Simulation summary

Si3O4 in C2 by DFT (r2SCAN) => volume 13.9 Å³ per atom
Ba3CS in P-1 by DFT (r2SCAN) => volume 39.6 Å³ per atom
CdZn2CrN4 in I-4 by DFT (r2SCAN) => volume 12.2 Å³ per atom
Cu3O4 in P2_1 by r2SCAN+U => volume 10.1 Å³ per atom
MgSb5 in C2/m by r2SCAN+rVV10 => volume 29.6 Å³ per atom
NaMn3AlO8 in P2_1 by hybrid DFT (HSE06) => volume 10.2 Å³ per atom
HfCO4 in P2_1 by r2SCAN+rVV10 => volume 12.3 Å³ per atom
CoIr in I4_1/amd by DFT (r2SCAN) => volume 12.6 Å³ per atom
CaHfO in P4/nmm by DFT (r2SCAN) => volume 17.1 Å³ per atom
Ni3TiTe5 in P21/m by r2SCAN+rVV10 => volume 22.9 Å³ per atom
HfNbMn3Ge in P6_3mc by DFT (r2SCAN) => volume 15.2 Å³ per atom
Sb2Si3S6 in P-1 by r2SCAN+rVV10 => volume 25.4 Å³ per atom